Calculated properties

| crystal | space group | system | functional | remark | result |
|---|---|---|---|---|---|
| Ca2Co2Cu | Immm, orthorhombic | parallel magnetic moments | AM05 | doubtful | magnetization M 0.34 Bohr magnetons per atom |
| BaSrAgSb | F-43m | on the lattice of BaSrAgBi | PBEsol | - | onset energy of strong light absorption (abs. coeff. 10/μm) 0.568 eV; power reflection coefficient at 589 nm 44.51 %; n at 589 nm 4.215; k at 589 nm 1.786; n at 193 nm 0.852; k at 193 nm 1.485 |
| TiTa2Cu | P4mm, tetragonal | - | r2SCAN+rVV10 | - | mean density of states in a window of roughly ±0.2 eV centred on EF 0.935 states/eV per atom; Fermi velocity averaged over the Fermi surface 3.682 10⁵ m/s |
| HfAu4Zn | F-43m | - | HSE06 | - | calculated bandgap 0.00 eV |
| Ta4W5 | I4/mmm, tetragonal | - | EAM (force field) | - | lowest optical-branch frequency at the BZ center (negative for an imaginary mode) 84.80 cm⁻¹ |
| Y2ScFe9 | R-3m | - | r2SCAN | - | formation energy 0.00 eV per atom |
| CuMgSe2 | Cmc21, orthorhombic | - | PET-OMat-S (machine-learned potential) | - | Hill shear modulus 10.55 GPa; E_VRH 29.66 GPa; Poisson's ratio (Hill) 0.405; longitudinal wave speed cL in a polycrystal 3.806 km/s; vt (polycrystal) 1.518 km/s; Debye temperature from elastic constants 181.9 K |
| TaPt6Sn | P4/mmm, tetragonal | - | PBEsol | - | C33 332.9 GPa; C44 66.28 GPa; Poisson's ratio (Hill) 0.357; longitudinal wave speed cL in a polycrystal 4.258 km/s; vt (polycrystal) 2.008 km/s; Debye temperature from elastic constants 268.2 K |
| Mo5WRu4 | P4/mmm, tetragonal | - | PBEsol | doubtful: the cell is unstable against strain in DFT | C11 237.9 GPa; C12 411.2 GPa; C13 221.2 GPa; C33 392.6 GPa; C44 108.4 GPa |
| VFe2Ni3 | P4/mmm, tetragonal | +2.4% biaxial strain parallel to (001) | PBEsol | - | lattice strain perpendicular to the (001) planes -2.262 % |
| KRhF6 | R-3 | +2% biaxial strain in the (10-10) plane, other dimensions held | PBEsol | - | magnetization M 0.25 Bohr magnetons per atom |
| Zr3NiO | Cmcm, orthorhombic | (010) biaxial strain, ε∥ = +2.25%, ε⊥ = 0 | PBEsol | - | energy difference ΔE with respect to the unstrained lattice 17.88 meV atom⁻¹; average in-plane stress (tensile positive) 7.908 GPa |
| VRh8 | I4/mmm, tetragonal | - | HSE06 | - | calculated bandgap 0.00 eV |
| Ir7Pb | Fm-3m | - | PET-OMAD-S (machine-learned potential) | - | longitudinal wave speed cL in a polycrystal 5.202 km/s; vt (polycrystal) 2.875 km/s; Debye temperature from elastic constants 387.3 K |
| Ta2CoAl3 | P63/mmc, hexagonal | - | MACE-MPA-0 (machine-learned potential) | - | lowest optical-branch frequency at the BZ center (negative for an imaginary mode) 89.31 cm⁻¹ |
| NiCu4Ag2In2 | C2/m | - | PET-OMat-S (machine-learned potential) | - | lowest optical-branch frequency at the BZ center (negative for an imaginary mode) 56.14 cm⁻¹ |